Computed values

Formula, Space group, Case, Functional, Result
Ga₃In₃PSb₅, "Pmm2, orthorhombic", "neutral P_Sb defect (site 1 of 3), 24-atom simulation cell", r2SCAN+SOC, density of states within about 0.4 eV of the Fermi energy 0.046 states/eV per atom
Co₅Cu, "P6̄m2, hexagonal", -, PBEsol, lowest zone-center optical phonon frequency (negative if imaginary) 74.36 1/cm
AlCoCu₃(110), "I4mm, tetragonal", d_slab = 7.5 Å, PBEsol, computed bandgap energy 0.00 eV
Al₃Co₂Pt, "P2/m, monoclinic", -, r2SCAN, Debye characteristic temperature from elastic data 497.1 K
Al₂GaRhSc₃Sn₂, "Amm2, orthorhombic", -, r2SCAN+rVV10, volume per atom 19.2 Å^3/atom
Mo₃Nb₂, "P4/mmm, tetragonal", "neutral V_Mo defect (site 2 of 4), 40-atom simulation cell", r2SCAN+rVV10, density of states within about 0.4 eV of the Fermi energy 0.653 states/eV per atom
Sn4SiGe3, Pmm2, "neutral Ge vacancy (next to 2 Ge and 2 Sn), 32-atom cell", revTPSS, density of states within about 0.4 eV of the Fermi energy 0.235 states/eV per atom
alpha-LiNbO₆W(100), -, d_slab = 4.7 Å, HSE06, computed Eg^dir 5.180 eV
ZrPdAl5, P4/mmm, "Ni substituting for Pd, 1 in 4", PBEsol, density of states within about 0.4 eV of the Fermi energy 0.392 states/eV per atom
N₁₀Ta₃V₃, "Amm2, orthorhombic", -, PBEsol, volume per atom 11.6 Å^3/atom
SSeTeZn₃, "C2, monoclinic", "Ga_Zn defect (next to 2 S and 2 Se), 1/15 substitution", r2SCAN, computed maximum gap around the Fermi energy 0.884 eV; computed HOMO-LUMO gap 0.000 eV
monazite-type CaSO4, P21/c, "neutral O interstitial, 24-atom cell", RS-DDH, computed maximum gap around the Fermi energy 9.462 eV; computed HOMO-LUMO gap 9.462 eV